Computed values

Task: estimate the r2SCAN+U result for LuTiO3 (Pnma).
Answer: mass per unit volume 7.97 g/cm³ and E_hull (compound itself excluded from the hull) -10 meV/atom

Q: What does r2SCAN meta-GGA give for LiO₈Sb₃(101) (P2₁/c)?
A: The surface energy γ is 1.49 J/m2.

Q: What does HSE06 hybrid DFT give for NiGe2O5 (R3) (temperature: 300)?
A: The fractional four-phonon scattering rate Γ_4/Γ_tot of heat-carrying phonons at room temperature from the HSE06 Boltzmann transport equation (BTE) is 20.9 % and the κ-weighted median phonon MFP (HSE06, BTE, 300 K) is 76.6 nm.

Task: estimate the HSE06 hybrid DFT result for CaN₂Si (Pna2₁).
Answer: theoretical VBM–CBM gap 4.81 eV
As measured, CaN2Si (orthorhombic, Pbca) has an optical gap of 4.16 eV (powder, diffuse reflection spectrum).

Q: What does a fit to the RPA's screening (on r2SCAN's bands) give for ordered Hg₀.₇₅Zn₀.₂₅Au₂O₄ (C2)?
A: The range-separation parameter is 1.41 Å⁻¹.

Task: estimate the r2SCAN+rVV10 result for AsCsIn₂Sb(011̄8) (R3̄m).
Answer: workfunction 3.77 eV

Task: estimate the Boltzmann equation in r2SCAN+U result for Mg2Ni3O8 (R-3m) (temperature: 300).
Answer: mean phonon thermal conductivity κ_ph at room temperature calculated using r2SCAN with a Hubbard U correction 33.6 W/(m K), lowest directional κ_L at room temperature (r2SCAN+U, phonon BTE) 12.18 W/(m K), ratio of κ_ph along the most conductive direction to that along the least conductive (300 K, Boltzmann equation, r²SCAN+U) 3.63, mean phonon Γ/ω at room temperature (r2SCAN+U BTE) 0.54 % and wave-like tunneling fraction of the lattice thermal conductivity at room temperature from the Boltzmann transport equation with r2SCAN+U 0.81 %

Task: estimate the r2SCAN meta-GGA result for Ca₅MgN₈O₂Zn₈ (P6₃mc).
Answer: E_form -0.94 eV per atom

Q: What does r2SCAN meta-GGA give for As₄Ga₂GeZn (I4̄2m)?
A: The mass per unit volume is 5.28 g/cm³, the E_hull (compound itself excluded from the hull) is 1 meV/atom and the cohesive energy is 3.14 eV per atom.

Q: What does r2SCAN+rVV10 give for Hg2SnSe4 (P212121)?
A: The mass per unit volume is 6.95 g/cm³, the E_hull (compound itself excluded from the hull) is 46 meV/atom and the cohesive energy is 2.54 eV per atom.
Experimentally, Hg2SnSe4 (thiogallate (defect chalcopyrite), I-4) has a density of 7.03 g/cm³.

Q: What does DFT (PBEsol) give for Ge₃Si₄Sr (R3̄m)?
A: The shear modulus μ is 50 GPa and the tensile modulus is 121 GPa.

Task: estimate the r2SCAN meta-GGA result for Ba₂GaLaO₅ (P2₁/c).
Answer: E_form -2.95 eV per atom

Task: estimate the r2SCAN with the coupling to phonons result for Si₄TiV₉W₂ (P4̄m2).
Answer: electronic specific heat coefficient γ calculated with r2SCAN 76.87 mJ/(mol K²)

Task: estimate the r2SCAN+rVV10 result for AuBaCuO₄(101̄) (C2/m).
Answer: ionisation energy 5.22 eV

Task: estimate the r2SCAN meta-GGA result for Ba₂BiCdO₆(110) (Fm3̄m).
Answer: workfunction 5.21 eV

Task: estimate the r2SCAN+rVV10 result for As2TeO8 (P41).
Answer: E_form -1.14 eV per atom